According to PBE, K2LiOs2O6 (R-3) (-1.6% uniaxial strain along [0001]) has a magnetization M of 0.1 μB/atom.
At the RPBE level, Co2Si (I4/mmm) (on the lattice of Pt2Si) shows a magnetization M of 0.6 μB/atom.
According to r2SCAN, As2V2O7 (P21/c) has a magnetization M of 0.0 μB/atom.
According to MS2, VHfCN (P4/mmm) (remark: doubtful) has a magnetization M of 0.0 μB/atom.
According to PBEsol, MnCoGeSi (P21) (remark: doubtful) has a magnetization M of 0.4 μB/atom.
At the PBE+U level, CoAl2CrO6 (R3) shows a magnetization M of 0.3 μB/atom.
At the PBE level, Li2NbOsO6 (R-3) shows a magnetization M of 0.2 μB/atom.
According to PBE, double perovskite LiLa2RuO6 (-0.75% uniaxial strain along [010]) (remark: not the ground state) has a magnetization M of 0.3 μB/atom.
At the PBEsol level, HfV3O8 (P2/m) shows a magnetization M of 0.2 μB/atom.
At the PBE level, a nanosheet of CrCl3 shows a magnetization M of 0.8 μB/atom.
At the PBEsol level, NiIn2O4 (I4/mmm) (on the lattice of NiY2O4) shows a magnetization M of 0.1 μB/atom.
According to WC, MoO2 (Fm-3m) has a magnetization M of 0.7 μB/atom.
According to PBEsol, MgCu2ZnO4 (Pm) has a magnetization M of 0.1 μB/atom.
At the r²SCAN+rVV10 level, V2S2SeTe (P3m1) shows a magnetization M of 0.4 μB/atom.
According to PBE, KFe2PBr (I4mm) (at 2 GPa) has a magnetization M of 1.0 μB/atom.
At the r2SCAN level, CoNiAl2 (P4/mmm) (on the lattice of CoPtAl2) shows a magnetization M of 0.2 μB/atom.